CsKI2O6 (Pm, no. 6), +0.75% isotropic strain within the (001) plane by PBEsol -> effective mass of electrons 0.54 m_e
CuZnHgBSe4 (I-4, no. 82), uniaxial [100] strain of -0.5% by PBEsol -> effective mass of electrons 0.05 m_e
CaB4O7 (Cmcm, no. 63), (001) plane strained biaxially by +3.6%, remaining dimensions unchanged by PBEsol -> effective mass of electrons 0.62 m_e
CdAl4Sb4O (R3m, no. 160) by r²SCAN (remark: doubtful: the gap is so narrow that the bands may be inverted) -> effective mass of electrons 0.09 m_e
MgBi2O4 (C2/m, no. 12) by HSE06 (remark: doubtful) -> effective mass of electrons 0.62 m_e
Sr2Se3 (P-1, no. 2) by HISS -> effective mass of electrons 0.33 m_e
ScHfNO2 (I212121) by PBEsol -> effective mass of electrons 0.60 m_e
chalcopyrite AgGaS2, +0.8% isotropic strain within the (100) plane by SG4 -> effective mass of electrons 0.14 m_e